Computed values

With SevenNet-0 (machine-learned potential), we obtain for La2InAl (space group Fm-3m) a ΔE$_{f}$ of -0.44 eV/atom.
With r2SCAN+D3(BJ), we obtain for Mo$_{2}$S$_{2}$SeTe (space group Cm) (under biaxial strain of -1% in the (100) plane) a calculated energy gap of 0.80 eV.
Calculations on YSH (space group P63/mmc) with r2SCAN yield a ΔE$_{f}$ of -1.78 eV/atom.
Calculations on wolframite-type InVO4 (space group P2/c) (-1.5% biaxial strain in the (100) plane) with PET-OMat-S (machine-learned potential) yield an E(ε) − E(0) of 3.794 meV atom⁻¹ and a mean in-plane stress σ$_{∥}$ (positive = tensile) of -3.578 GPa.
Calculations on BaHfN$_{2}$ (space group I$\bar{4}$2d) with r2SCAN (remark: without LO-TO splitting) yield a maximum zone-center phonon frequency (no LO-TO splitting) of 818 cm^-1.
With OFR2, we obtain for Ti$_{2}$NSb (space group P6$_{3}$/mmc) a mean density of states in a window of roughly ±0.2 eV centred on E$_{F}$ of 0.488 states/eV per atom.
Calculations on FePt$_{2}$Ni (space group P4/mmm) (under uniaxial strain of -1.5% in the [001] direction) with r2SCAN yield a minimum optical phonon frequency ω$_{min}$ at the Γ point (imaginary modes negative) of 105.5 cm^-1.
With PBEsol+SOC, we obtain for Lu$_{2}$RhNi$_{3}$ (space group R$\bar{3}$m) a calculated energy gap of 0.00 eV.
With mBJ, we obtain for Sr$_{2}$Ca$_{2}$Bi$_{2}$S (space group I4/mmm) a directional harmonic mean hole mass ⟨1/m$_{h}$*⟩⁻¹ of 0.366 mₑ.
Calculations on B$_{2}$PSb (space group R3m) (under 12 GPa) with PBEsol (remark: without LO-TO splitting) yield a maximum zone-center phonon frequency (no LO-TO splitting) of 840 cm^-1.
With PBEsol, we obtain for LaSeF (space group R-3m) a CBM effective mass of 0.85 mₑ.
Calculations on Cr$_{7}$Ir (space group I4/mmm) with r2SCAN (remark: doubtful) yield a cell volume per atom of 13.3 Å3/atom.
Calculations on YPdAs (space group P6$_{3}$mc) with PBEsol yield a minimum optical phonon frequency ω$_{min}$ at the Γ point (imaginary modes negative) of 85.34 cm^-1.
Calculations on VCu3 (space group Pm-3m) with HISS yield a c$_{44}$ of 53.09 GPa, a maximum local spin moment of 2.699 μB, a Poisson's ratio (Voigt–Reuss–Hill average) of 0.351, a longitudinal wave speed c$_{L}$ in a polycrystal of 4.438 km s⁻¹, a polycrystalline transverse sound velocity of 2.124 km s⁻¹ and a Debye temperature derived from elastic moduli of 298.8 K.
With SCAN+rVV10, we obtain for CuAuCdGeTe$_{4}$ (space group I$\bar{4}$) a cell volume per atom of 29.0 Å3/atom.
Calculations on NdTeSe$_{2}$O (space group P4/nmm) with PBEsol+SOC yield a mean density of states in a window of roughly ±0.2 eV centred on E$_{F}$ of 1.161 states/eV per atom, a maximum local spin moment of 2.786 μB and a largest absolute orbital contribution to an atom's magnetic moment of 2.176 μB.
With PBEsol, we obtain for Au$_{3}$SnSb$_{2}$ (space group I4/mmm) a mean density of states in a window of roughly ±0.2 eV centred on E$_{F}$ of 0.430 states/eV per atom.
Calculations on potassium dititanate (K$_{2}$Ti$_{2}$O$_{5}$) (space group C2/m) with PBEsol (remark: without LO-TO splitting) yield a maximum zone-center phonon frequency (no LO-TO splitting) of 896 cm^-1.
With PET-OMAD-S (machine-learned potential), we obtain for cobalt monoboride (CoB) (space group Cmcm) (remark: without LO-TO splitting) a maximum zone-center phonon frequency (no LO-TO splitting) of 708 cm^-1.
Calculations on Sr$_{2}$CaSbBr$_{2}$Cl (space group P4/mmm) with PET-OMAD-S (machine-learned potential) yield a ΔE$_{f}$ of -1.85 eV/atom.
Calculations on Pd$_{4}$Si (space group Cmmm) with PBEsol yield a minimum optical phonon frequency ω$_{min}$ at the Γ point (imaginary modes negative) of 100.4 cm^-1.
With PBEsol, we obtain for Y$_{3}$Rh$_{2}$Ag (space group P4/mmm) (under biaxial strain of +0.75% in the (001) plane) (remark: without LO-TO splitting) a maximum zone-center phonon frequency (no LO-TO splitting) of 195 cm^-1.
With LDA, we obtain for Ta$_{4}$Nb$_{3}$ (space group I4/mmm) (remark: doubtful: it includes the strain energy of another functional's geometry) a ΔE$_{f}$ of 0.00 eV/atom.
With AM05, we obtain for SrMoF$_{6}$ (space group P312) (under biaxial strain of -0.8% in the (11$\bar{2}$0) plane) a net magnetization of 0.25 Bohr magnetons per atom.